Ni2PtCo3Fe4 (110) [P4mm], t_film = 8.0 Å by WC → work function φ 4.85 eV
Ni7In3 [C2/m], (100) surface, 6.5 Å film by PBEsol → work function φ 4.32 eV
SnCu3, (111)-oriented slab, ~9 Å thick by TM → work function φ 4.65 eV
Ga2NiRuLa (100) [P4/nmm], t_film = 8.7 Å by MS-PBEl → work function φ 3.70 eV